{"compound": "h-boron nitride", "space_group": "P63/mmc", "system": "H(i)-Si(B) pair, experimental lattice parameters, q = +1, S = 1/2, approximately Cs symmetry", "method": "HSE06", "remark": "this charge is never the stable one", "net spin on all the B atoms [electrons]": 0.09, "net spin on all the H atoms [electrons]": 0.02, "net spin on all the N atoms [electrons]": 0.32, "net spin on all the Si atoms [electrons]": 0.58}
{"compound": "4H-silicon carbide", "space_group": "P63mc", "system": "Sc(Si)-B(C) pair, 4H polytype, C(h) and Si(k) sites, q = -1, S = 1/2, symmetry ~Cs", "method": "r2SCAN on HSE06 geometries", "net spin on all the B atoms [electrons]": 0.55, "net spin on all the C atoms [electrons]": 0.17, "net spin on all the Sc atoms [electrons]": 0.21, "net spin on all the Si atoms [electrons]": 0.07}